DFT results

Within DFT (PBEsol), BaTiO₃ (perovskite, 8 f.u. cell, 1 Ta in place of Ti, 1 N in place of O) (lowest in energy of the arrangements tried, relaxed to σij = 0, Cm space group) (remark: not checked against measurements) is found to have a computed band gap Eg of 1.77 eV.
Within HSE06 on r2SCAN+rVV10 geometries, Sr-doped monoclinic HfO₂ (P21/c) with 3.12% of cation sites doped, charge-compensating O vacancies on 1.56% of O sites and uncompensated O vacancies on a further 3.12% (zero external stress, random alloy modelled by one Hf₃₁SrO₆₁ SQS) (remark: not checked against measurements) is found to have a computed band gap Eg (counting any defect levels) of 1.69 eV.
Within DD-PBE0 on r2SCAN+rVV10 geometries, an anatase-phase TiO₂/ZrO₂ superlattice with (001) interfaces (5 + 1 cation layers per period, relaxed at zero stress, C2) (remark: not checked against measurements) is found to have a computed band gap Eg of 3.50 eV.
Within DFT-LDA, Be-doped antipolar orthorhombic Pbca ZrO₂ with 3.12% Be on the cation sites and 1.56% charge-compensating O vacancies on the O sites (εxx = εyy = 0% referred to the polar phase's (001) plane, this phase's own lowest-energy orientation, one SQS realization, Zr₃₁BeO₆₃) (remark: not checked against measurements) is found to have a computed band gap Eg (counting any defect levels) of 3.72 eV.